First-principles data

With r2SCAN, we obtain for Zr8Te2S [No. 12] a formation energy from the elements of -0.72 eV/atom.